Calculated properties

With r²SCAN+rVV10, we obtain for N-ended δ-MoN-type MoN(112̄0) covered by Sb(0001) an interfacial work of separation of 0.38 J m-2, a min(W_sep, 2γ_metal) of 0.38 J m-2, a Young's contact angle of 74 degrees and an interface spacing of 2.26 Å.

With r²SCAN+rVV10, we obtain for the Cu₃Al(001) [Pmmn]/BaTiO₃(100) [P4mm] interface (remark: this method failed a lab check: work of separation) an interfacial work of separation of 1.50 J m-2.

Calculations on the LaCu₂(0001) [P6/mmm]/TaN(100) [Fm3̄m] interface with r²SCAN+rVV10 yield an interfacial work of separation of 2.20 J m-2, a smallest cross-interface atomic separation of 2.11 Å and a contact potential difference of 1.24 eV.

With r²SCAN+rVV10, we obtain for the Ti₂N(110) [P4₂/mnm]/Er₂O₂Se(011̄1) [P3̄m1] interface (remark: this method failed a lab check: work of separation) an interfacial work of separation of 1.83 J m-2.

Calculations on P63cm GdInO3(10-10) on Cmc21 Ag2GeS3(010) with r²SCAN+rVV10 yield an interfacial work of separation of 1.11 J m-2, a smallest cross-interface atomic separation of 1.80 Å and an interface dipole (ID) of -1.44 eV.

With r²SCAN+rVV10, we obtain for the AgScO₂(0001) [R3̄m]/NaErS₂(101̄4) [R3̄m] interface an interfacial work of separation of 1.27 J m-2, a smallest cross-interface atomic separation of 2.33 Å and an interface dipole (ID) of -0.21 eV.

Calculations on the BaTiO₃(112̄0) [R3m]/SrY₂O₄(001) [Pnma] interface with r²SCAN+rVV10 yield an interfacial work of separation of 1.47 J m-2, a smallest cross-interface atomic separation of 1.93 Å and an interface dipole (ID) of 0.25 eV.

Calculations on CrB-type VB(101) covered by La(111) with r²SCAN+rVV10 yield an interfacial work of separation of 2.90 J m-2, a min(W_sep, 2γ_metal) of 1.70 J m-2, a Young's contact angle of 0 degrees and an interface spacing of 2.08 Å.

Calculations on Sr-ended orthorhombic perovskite-type SrHfO₃(101) covered by Au(111) with r²SCAN+rVV10 (remark: this method failed a lab check: a work of adhesion's change between two substrates) yield an interfacial work of separation of 0.84 J m-2, a min(W_sep, 2γ_metal) of 0.84 J m-2 and a Young's contact angle of 108 degrees.

Calculations on the YSb(100) [Fm3̄m]/RuAl₂(111) [Fddd] interface with r²SCAN+rVV10 (remark: this method failed a lab check: work of separation) yield an interfacial work of separation of 1.30 J m-2.

Calculations on the GdScO₃(100) [Pnma]/Ba₂TiO₄(101̄) [P2₁/c] interface with r²SCAN+rVV10 yield an interfacial work of separation of 1.69 J m-2, a smallest cross-interface atomic separation of 2.04 Å and an interface dipole (ID) of 1.27 eV.

With r²SCAN+rVV10, we obtain for Nb-ended aluminium diboride-type NbB₂(0001) covered by Sb(0001) an interfacial work of separation of 2.04 J m-2, a min(W_sep, 2γ_metal) of 0.60 J m-2, a Young's contact angle of 0 degrees and an interface spacing of 2.36 Å.